DFT results

Within r2SCAN, for the best-conducting or the mean polarisation, TiTaCu [P4/nmm, no. 129] (remark: above a zero of ε1 at 3.07 eV that is too damped to count) is found to have a lowest plasmon energy for the electric field along the most conductive direction or averaged over directions of 18.31 eV. Ru5Rh4 [I4/mmm, no. 139] was studied in r2SCAN+rVV10, for the best-conducting or the mean polarisation, where its lowest plasmon energy for the electric field along the most conductive direction or averaged over directions equals 9.85 eV.